Calculated properties

| Crystal | Symmetry | Theory | D(E) averaged from about 0.2 eV below to about 0.2 eV above E$_{F}$ [states/eV per atom] | Spin polarization near the Fermi level [%] | Maximum spin magnetic moment on a single atom [Bohr magnetons] |
|---|---|---|---|---|---|
| PtFe5 | P-3m1 | r2SCAN meta-GGA | 0.630 | -55.67 | 2.973 |